Simulation summary

- the aqueous cleavage of the Si-C bond of Si(CH2SiH3)(OH)2-CH2SiH3 (a cluster model of SiC or SiCO) by OH⁻, 3 further explicit waters, etchant at 1 mol/L, associative path: PBE0-D3(BJ)/SMD//B3LYP-D4 (remark: this method missed its lab check) Gibbs energy barrier at 25 °C (largest rise from the reactants or any minimum reached first) 117.7 kJ/mol, log10 of the Eyring rate per bond in s⁻¹ (25 °C, 1 mol/L of etchant) -7.8
- aqueous cleavage of the Sn-O bond of Sn(CH3)(OH)2-OSn(OH)2CH3 (a cluster model of a tin-oxo resist) by oxalic acid, with 3 more explicit water molecules and 1 mol dm⁻³ etchant, entering group attaches to the metal first, not the most favourable route found: r2SCAN-D4/SMD//B3LYP-D4 (remark: this method missed its lab check; rough, as a constrained structure stands in for a saddle; the metal has fewer neighbors than in many solids, so may react far more easily than its film; the metal may hold too few waters; ωB97M-V's barriers on metals are below measured ones; forms with a further bridge, which can be much lower, were left out) Gibbs energy barrier at 25 °C (largest rise from the reactants or any minimum reached first) 31.4 kJ/mol
- Ga-Sb bond breaking by HF(aq) in GaSb modeled as a Ga(OH)2(H2O)-SbH2 cluster, 3 further explicit waters, etchant at 1 mol/L, a second alternative to the lowest path found, a path on which the metal first binds the new group: ωB97M-V/C-PCM//B3LYP-D4 (remark: this method missed its lab check; the metal has fewer neighbors than in many solids, so may react far more easily than its film; the metal may hold too few waters; ωB97M-V's barriers on metals are below measured ones) Gibbs energy barrier at 25 °C (largest rise from the reactants or any minimum reached first) 162.9 kJ/mol
- SiH3-SiH3 + NH3 reaction in water (Si–Si cleavage, cluster model of Si), extra explicit H2O: 3, etchant: 1 mol/L, pathway: direct, no adduct: ωB97M-V/SMD//B3LYP-D4 (remark: this method missed its lab check) Gibbs energy barrier at 25 °C (largest rise from the reactants or any minimum reached first) 143.9 kJ/mol, log10 of the Eyring rate per bond in s⁻¹ (25 °C, 1 mol/L of etchant) -12.4, log10 of the second-order Eyring rate constant per bond in L mol⁻¹ s⁻¹ (25 °C, dilute limit) -12.4
- Si-Si bond oxidation by H2SO5 in water (silicon cluster model Si(SiH3)F2-SiH3), nonconcerted oxidation, 3 additional explicit H₂O, 1 M preformed etchant complex: r2SCAN-D4/SMD//B3LYP-D4 (remark: this method missed its lab check) Gibbs energy barrier at 25 °C (largest rise from the reactants or any minimum reached first) 52.9 kJ/mol, log10 of the Eyring rate per bond in s⁻¹ (25 °C, 1 mol/L of preassociated etchant) 3.5
- oxidation of the Ge–H bond in the germanium cluster model GeH(GeH3)2-H by HO2⁻ in water, 1 further explicit water, etchant at 1 mol/L, one-step oxidation: PBE0-D3(BJ)/SMD//B3LYP-D4 (remark: this method missed its lab check; with so few waters the separated reactants lie too high, so the etchant seems too reactive; ωB97M-V's barriers for Ge and SiGe are far above those from measured etch rates) Gibbs energy barrier at 25 °C (largest rise from the reactants or any minimum reached first) 107.2 kJ/mol, log10 of the Eyring rate per bond in s⁻¹ (25 °C, 1 mol/L of etchant) -6.0
- oxidation of the Ge–S bond in the GeS2 cluster model GeH2(OH)-SGeH3 by Br2 in aqueous solution, 1 M etchant, +3 explicit H2O, multi-step oxidation: PBE0-D3(BJ)/SMD//B3LYP-D4 (remark: this method missed its lab check; the vibrations don't confirm a saddle; B3LYP-D4 and ωB97M-V disagree, so the saddle may be misplaced) Gibbs energy barrier at 25 °C (largest rise from the reactants or any minimum reached first) 26.5 kJ/mol, log10 of the Eyring rate per bond in s⁻¹ (25 °C, 1 mol/L of etchant) 8.1
- aqueous reaction of OH⁻ with the borosilicate glass model cluster SiF3-OB(OH)3⁻ to break the Si-O bond, with 3 extra explicit water molecules and 1 M etchant, via an associative route other than the lowest route identified: r2SCAN-D4/SMD//B3LYP-D4 (remark: this method missed its lab check; continuum solvation is poor at so high a charge) Gibbs energy barrier at 25 °C (largest rise from the reactants or any minimum reached first) 60.6 kJ/mol
- aqueous cleavage of the Si-O bond of SiF2-O in the ring SiF2O(SiH2O) (a cluster model of strained SiO2) by F⁻, with 3 extra explicit water molecules and 1 M etchant, via an associative route: LC-ωPBE-D3(BJ)/SMD//B3LYP-D4 (remark: this method missed its lab check; rough, as its top isn't a saddle) Gibbs energy barrier at 25 °C (largest rise from the reactants or any minimum reached first) 41.3 kJ/mol, log10 of the Eyring rate per bond in s⁻¹ (25 °C, 1 mol/L of etchant) 5.6
- the aqueous cleavage of the Si-O bond of Si(SiH3)3-OH (a cluster model of silicon) by HF, 3 further explicit waters, etchant at 1 mol/L, associative path: PBE0-D3(BJ)/SMD//B3LYP-D4 (remark: this method missed its lab check) Gibbs energy barrier at 25 °C (largest rise from the reactants or any minimum reached first) 69.1 kJ/mol, log10 of the Eyring rate per bond in s⁻¹ (25 °C, 1 mol/L of etchant) 0.7
- the aqueous cleavage of the Si-O bond of C6H18O3Si3 (SMILES C[Si]1(C)O[Si](C)(C)[O:2][Si:1](C)(C)O1, between its mapped atoms) by water, 3 further explicit waters, in pure water, direct path with no adduct: PBE0-D3(BJ)/SMD//B3LYP-D4 (remark: this method missed its lab check) Gibbs energy barrier at 25 °C (largest rise from the reactants or any minimum reached first) 140.0 kJ/mol, log10 of the Eyring rate per bond in s⁻¹ (25 °C, in pure water) -11.7
- hydrolysis of the Si–O bond in the SiO2 cluster model Si(OH)3-OSiF3 by H2O in aqueous solution, 3 additional explicit water molecules, pure water, associative mechanism: r2SCAN-D4/SMD//B3LYP-D4 (remark: this method missed its lab check) Gibbs energy barrier at 25 °C (largest rise from the reactants or any minimum reached first) 64.8 kJ/mol, log10 of the Eyring rate per bond in s⁻¹ (25 °C, in pure water) 1.4
- the aqueous cleavage of the Si-O bond of Si(OSiH3)2(OH)-OH (a cluster model of SiO2) by HF with H3O⁺, 3 further explicit waters, etchant at 1 mol/L, its parts already together, an alternative to the lowest path found, associative path: LC-ωPBE-D3(BJ)/SMD//B3LYP-D4 (remark: this method missed its lab check) Gibbs energy barrier at 25 °C (largest rise from the reactants or any minimum reached first) 74.6 kJ/mol
- solution-phase oxidation by ClO⁻ of the Ge–Si linkage in GeH2(SiH3)–SiH3 (a cluster mimicking SiGe, with water as solvent), 3 additional explicit waters, etchant concentration 1 mol L⁻¹, via a stepwise oxidation mechanism, not the lowest route located: LC-ωPBE-D3(BJ)/SMD//B3LYP-D4 (remark: this method missed its lab check; ωB97M-V's barriers for Ge and SiGe are far above those from measured etch rates) Gibbs energy barrier at 25 °C (largest rise from the reactants or any minimum reached first) 81.7 kJ/mol
- aqueous reaction HfF3-OSi(OH)3 + HF (Hf–O cleavage, Hf silicate cluster model), with 3 more explicit water molecules and 1 mol dm⁻³ etchant, entering group attaches to the metal first, not the most favourable route found: ωB97M-V/SMD//B3LYP-D4 (remark: this method missed its lab check; the metal has fewer neighbors than in many solids, so may react far more easily than its film; the metal may hold too few waters; ωB97M-V's barriers on metals are below measured ones; forms with a further bridge, which can be much lower, were left out) Gibbs energy barrier at 25 °C (largest rise from the reactants or any minimum reached first) 50.2 kJ/mol
- the aqueous cleavage of the Si-F bond of Si(OSiH3)2(OH)-F (a cluster model of fluorinated SiO2) by acid hydrolysis with H3O⁺, 3 further explicit waters, etchant at 1 mol/L, associative path: PBE0-D3(BJ)/SMD//B3LYP-D4 (remark: this method missed its lab check; probably too high, as the hydronium must stay beside the bond) Gibbs energy barrier at 25 °C (largest rise from the reactants or any minimum reached first) 94.7 kJ/mol, log10 of the Eyring rate per bond in s⁻¹ (25 °C, 1 mol/L of etchant) -3.8